| compound | case | functional | nearest-neighbor As-Si distance (charge state +1) [angstrom] | arsenic displacement from the lattice site in the +1 charge state [angstrom] | nearest-neighbor As-Si distance (charge state 0) [angstrom] | arsenic displacement from the lattice site in the 0 charge state [angstrom] | nearest-neighbor As-Si distance (charge state -2) [angstrom] | arsenic displacement from the lattice site in the -2 charge state [angstrom] |
|---|---|---|---|---|---|---|---|---|
| sinoite (disilicon dinitride oxide) | point defect As_N | DD-RSH-CAM | 2.20 | 0.75 | 2.19 | 1.09 | 2.18 | 2.22 |